compound; symmetry; system; method; geometry-optimised interlayer separation (layers 1 and 2 from the top) [Å]; geometry-optimised interlayer separation (layers 2 and 3 from the top) [Å]; geometry-optimised interlayer separation (layers 3 and 4 from the top) [Å]
cubic Al3 Sc1; #221; free-standing (110) nanofilm (thickness 1.3 nm), 9 atomic planes, Al termination on each side, ordered Cl adsorption on the top surface at 4.2 atoms nm⁻²; DFT (r2SCAN); 1.370; 1.508; 1.436